Within PBEsol, MoAg in Pmma is found to have a ΔHf of 0.5 eV atom⁻¹.
Fe3Co in P2/m, monoclinic was studied in PET-OMat-S (machine-learned potential), where its ΔHf equals 0.0 eV atom⁻¹.
CoPdB2 in Pmc21, orthorhombic was studied in HSE06 (remark: doubtful: it includes the strain energy of another functional's geometry), where its ΔHf equals 0.0 eV atom⁻¹.
Pt2RuAl4 in R3m, rhombohedral was studied in r2SCAN+rVV10, where its ΔHf equals -0.4 eV atom⁻¹.
MnFe2Pt2Co5 in P4/mmm was studied in PBEsol, where its ΔHf equals 0.0 eV atom⁻¹.
ThBi in Imma, orthorhombic was studied in MACE-MPA-0 (machine-learned potential), where its ΔHf equals -0.3 eV atom⁻¹.
Within r2SCAN, VMnCoPt in Pmmm, orthorhombic (remark: doubtful) is found to have a ΔHf of -0.4 eV atom⁻¹.
Nb3Mo2CrC2N4 in Cm, monoclinic was studied in r2SCAN+rVV10, where its ΔHf equals -0.6 eV atom⁻¹.
Within r2SCAN+rVV10, LiMnBiO in Pmma, orthorhombic (remark: doubtful: it includes the strain energy of another functional's geometry) is found to have a ΔHf of -1.2 eV atom⁻¹.
GePt2S4Se2 in P3m1 was studied in SevenNet-0 (machine-learned potential) (remark: doubtful: it includes the strain energy of another functional's geometry), where its ΔHf equals -0.3 eV atom⁻¹.
Zr2TiWN4 in C2/m, monoclinic was studied in rMS-RPBEl (remark: doubtful: it includes the strain energy of another functional's geometry), where its ΔHf equals -1.1 eV atom⁻¹.
Within PBEsol, TaVMn in Imma is found to have a ΔHf of -0.3 eV atom⁻¹.